First-principles data

Formula, Symmetry, Theory, Remark, Result
rhombohedral ordered Mg0.6Zn0.4S, R3m, r²SCAN, without LO-TO splitting, highest optical phonon frequency at Γ 414 1/cm
Li3ScAs2, P-3m1, PBEsol, -, volume 15.6 Å^3/atom